{"compound": "rutile TiO2 with 1 Hf for Ti in 8 formula units", "system": "(101) film clamped to the lattice of RuO2, space group P-1", "method": "HSE06 on r2SCAN+rVV10 geometries", "remark": "not checked against measurements; for one orientation of the dopants", "calculated band gap [eV]": 3.54}
{"compound": "perovskite SrTiO3 with 3 Sr replaced by Ba in a supercell of 4 formula units", "system": "lowest arrangement found, (110) film at +2% biaxial strain, space group Pm", "method": "DD-PBE0 on r2SCAN+rVV10 geometries", "remark": "not checked against measurements; for one orientation of the dopants", "calculated band gap [eV]": 3.96}